{"compound": "(101)-oriented α-cristobalite SiO₂ with a single-silanol surface concentration of 4.9 × 10¹⁴ cm⁻²", "system": "O atom (in C9H17HfN2O3; bonded to O and C; accepting an H bond from O) of the adsorbed product of the step O-Hf(C5H5)(NMe2)2* + O3 → O-Hf(NMe2)2(C5H5O3)* (earlier: HfCp(NMe2)3 binds at O-H and loses NMe2 as HNMe2), coverage 0.61 per nm²", "method": "r2SCAN on r2SCAN+rVV10 geometries", "remark": "the product may have lower forms", "ground-state q_Bader(O) [e]": -0.57}
{"compound": "a-Al₂O₃ with OH coverage of 7.2 nm⁻²", "system": "surface O atom (bonded to H and Al, and to Hf of the adsorbate; 0.1 Å below the adsorbate-free surface's top heavy atom) beside the adsorbed product of the step O-H* + HfCl4 → O-HfCl3* + HCl, coverage 0.90 per nm²", "method": "r2SCAN on r2SCAN+rVV10 geometries", "remark": "one small patch, and a learned potential made the glass; the surface is metastable, as it has a lower form; the product may have lower forms", "ground-state q_Bader(O) [e]": -1.40, "Bader atomic charge q(O) in the core-hole final state, hole charge counted [e]": -0.82}
{"compound": "a-HfO₂ with OH coverage of 6.7 nm⁻²", "system": "surface O atom (bonded to 2 H and Hf; donating an H bond to Cl, donating an H bond to O; 1.2 Å below the adsorbate-free surface's top heavy atom) beside intact adsorbed BCl3, coverage 0.84 per nm²", "method": "r2SCAN on r2SCAN+rVV10 geometries", "remark": "one small patch, and a learned potential made the glass; a bond of the surface opens", "ground-state q_Bader(O) [e]": -1.41, "Bader atomic charge q(O) in the core-hole final state, hole charge counted [e]": -0.87}
{"compound": "IGZO (InGaZnO₄)", "space_group": "P2/m, monoclinic", "system": "gallium-site vacancy neighboring tin replacing indium, Ga and Zn ordered in rows, charge -2, on the In site with 6 O at 2.17 to 2.23 Å, atom: O with 1 Sn at 2.03 Å and 2 In at 2.13 Å, 2.0 Å from the defect", "method": "DFT-r2SCAN", "O Bader charge q (ground state) [e]": -1.23, "Bader charge difference Δq of O (defective minus pristine crystal) [e]": 0.07}